Relaxed structures from a DFT study of B on Si's site next to N on O's site in HfSiO4 (I41/amd)

They can include metastable forms, forms that only their symmetry keeps from distorting, and reference structures, such as a clean host or a free molecule. Many lattices were held, and may come from another functional. Learned potentials proposed many of the starting structures, and made any amorphous part.

A supercell with the defect (1 B, 30 Hf, 1 N, 119 O and 29 Si atoms, charge +3, net moment 1 μB), relaxed in HSE06:
180
Lattice="9.8718 3.2906 8.9562 3.2906 -9.8718 -8.9562 -3.2906 9.8718 -8.9562" pbc="T T T"
O -0.005 0.431 -16.754
Si -0.013 1.646 -15.68
O 1.262 -1.603 -15.214
O 1.202 1.638 -14.587
Hf 3.211 1.733 -14.184
O 0.028 3.705 -13.111
Si 3.388 -1.693 -12.673
Hf -0.022 1.633 -12.673
O 2.075 -4.926 -12.277
O 2.096 1.597 -12.307
O 4.511 1.762 -12.311
O 2.128 -1.566 -11.674
O 4.563 -1.81 -11.578
Si 3.29 -4.935 -11.201
Si 3.312 1.654 -11.213
Hf -0.002 4.916 -11.212
O -0.002 0.431 -10.791
O 0 2.848 -10.791
O 6.601 2.895 -10.765
O 6.596 0.483 -10.746
O 3.305 -6.148 -10.119
O 3.271 -3.722 -10.119
O 3.36 0.426 -10.147
O 3.269 2.855 -10.118
Hf 3.287 -8.232 -9.703
Hf 3.291 -1.646 -9.692
Si -0.002 1.639 -9.701
Si 6.587 1.702 -9.662
Hf 3.288 4.919 -9.718
O 1.221 -1.644 -9.313
O 5.385 -1.612 -9.28
O -1.208 4.918 -9.302
O 1.22 4.938 -9.307
O 5.353 4.95 -9.27
O 5.392 -4.888 -8.671
O 1.216 1.632 -8.627
O 5.367 1.686 -8.602
O 7.801 1.673 -8.595
O -1.227 8.187 -8.619
Hf 3.34 -4.939 -8.252
Si 6.597 -1.618 -8.192
Hf 3.289 1.651 -8.213
Si 0.01 4.915 -8.225
Si 6.577 4.951 -8.199
O 3.303 -7.009 -7.8
O 3.3 -2.864 -7.814
O 3.285 -0.435 -7.814
O 3.267 3.758 -7.812
O 3.284 6.235 -7.72
O 6.595 -2.841 -7.131
O 6.596 -0.41 -7.117
O 0.014 3.717 -7.126
O 6.591 3.737 -7.115
O 0.027 6.137 -7.146
O 6.575 6.166 -7.109
Hf 6.61 -4.902 -6.754
Hf -0.016 8.185 -6.779
Si 3.295 -1.651 -6.73
Hf -0.001 1.639 -6.719
Hf 6.588 1.655 -6.694
Si 3.285 4.952 -6.715
O 4.549 -4.952 -6.334
O 2.143 -4.949 -6.316
O 2.077 1.627 -6.311
O 4.504 1.635 -6.305
O 8.684 1.629 -6.297
O 2.109 8.58 -6.278
O 2.076 -1.669 -5.651
O 4.507 -1.65 -5.651
O 8.668 -1.644 -5.624
O 4.497 4.879 -5.626
O 8.655 4.949 -5.632
O 2.093 4.957 -5.601
N 4.033 7.55 -5.35
Si 3.364 -4.955 -5.229
Hf 6.585 -1.638 -5.227
Si 3.289 1.581 -5.236
Si 9.888 1.642 -5.209
Hf -0.012 4.915 -5.228
Hf 6.588 4.911 -5.224
B 2.03 9.536 -5.22
O 0.029 7.043 -4.863
O 6.597 -6.131 -4.833
O 6.592 -3.716 -4.827
O -0.007 0.428 -4.808
O 6.579 0.431 -4.802
O 0.01 2.856 -4.809
O 6.584 2.854 -4.805
O 6.503 7.037 -4.846
O 0.478 9.453 -4.766
O 3.562 7.069 -4.399
O 3.312 -3.743 -4.16
O 9.881 -3.726 -4.123
O 3.289 0.388 -4.141
O 9.896 0.433 -4.119
O 3.279 2.784 -4.13
O 9.86 2.861 -4.137
O 2.923 9.529 -4.128
Hf 3.289 -1.674 -3.754
Si 6.59 -4.918 -3.738
Hf 9.863 -1.641 -3.715
Si -0.002 1.642 -3.725
Si 6.579 1.64 -3.721
Hf 3.286 4.747 -3.737
Si 6.541 8.248 -3.741
O 1.209 -1.673 -3.337
O 5.355 -1.664 -3.333
O 7.789 -1.647 -3.324
O 1.219 4.943 -3.327
O 5.354 4.928 -3.327
O 7.776 4.947 -3.325
O 5.37 -4.943 -2.665
O 7.761 8.226 -2.676
O 5.293 8.271 -2.706
O 7.793 -4.928 -2.644
O 1.213 1.635 -2.644
O 5.365 1.647 -2.637
O 7.793 1.645 -2.638
Si 6.568 -1.657 -2.265
Hf 9.867 -4.899 -2.221
Hf 3.285 1.593 -2.212
Hf 9.878 1.651 -2.243
Si 6.567 4.939 -2.235
Hf 3.276 8.326 -2.157
O 3.311 6.169 -1.945
O 3.27 -2.889 -1.846
O 9.816 -2.84 -1.781
O 3.267 -0.461 -1.83
O 9.818 -0.423 -1.774
O 3.306 3.713 -1.832
O 6.567 -2.855 -1.155
O 6.554 -0.447 -1.171
O 6.567 6.163 -1.168
O 6.578 10.294 -1.151
O 6.576 3.727 -1.142
Si 3.247 -1.682 -0.773
Hf 6.593 1.657 -0.761
Si 3.314 4.984 -0.804
Si 9.816 -1.634 -0.686
Hf 6.596 8.227 -0.734
O 11.079 -4.91 -0.327
O 4.515 1.566 -0.305
O 2.084 1.651 -0.333
O 8.664 1.686 -0.34
O 4.505 8.252 -0.337
O 4.468 -1.673 0.318
O 11.086 -1.643 0.345
O 8.655 4.93 0.337
O 4.513 4.978 0.299
O 8.636 -1.654 0.487
Hf 6.492 -1.626 0.648
Si 9.88 1.648 0.735
Si 3.286 1.619 0.76
Hf 6.584 4.941 0.755
Hf 6.568 11.518 0.755
O 6.761 0.381 1.12
O 6.5 2.819 1.214
O 6.584 7.017 1.154
O 6.598 9.443 1.166
O 9.873 0.425 1.815
O 3.339 2.846 1.84
O 9.873 2.848 1.834
O 3.197 0.416 1.857
Hf 10.064 -1.639 2.24
Si 6.636 1.561 2.215
Si 6.586 8.226 2.246
O 5.373 4.959 2.639
O 7.795 4.934 2.653
O 5.349 1.18 3.241
O 7.803 8.227 3.323
O 7.764 1.645 3.363
Hf 9.883 1.663 3.725
Si 6.58 4.945 3.732
O 9.828 -0.446 4.083
O 6.528 3.702 4.778
Hf 6.62 1.691 5.307
O 8.665 1.625 5.651
O 8.65 4.934 6.308
Si 9.888 1.635 6.725
O 9.885 2.851 7.802
